Task: estimate the r2SCAN result for SrLiSb in P6_3/mmc (gap: HSE06, wavelength: 589, thickness: 500).
Answer: calculated Kane energy parameter of the lowest vertical band-to-band transition 4.34 eV

Task: estimate the r2SCAN result for EuPtAlSn in Cmc21.
Answer: net magnetization 1.7 μB per atom